* bilayer of a-ZrO2 on top of a-SiO2, Si atom (bonded to 3 O at 1.61 to 1.65 Å and 1 Si at 2.58 Å; 1.4 Å from the defect's centre; 3.4 Å into the amorphous SiO2 from the interface) at an O vacancy (charge 0; 3.1 Å into the amorphous SiO2 from the interface) in a stack: HSE06 hybrid DFT (remark: one small model of the interface) intrinsic-atomic-orbital (IAO) charge of Si (ground state) 1.46 e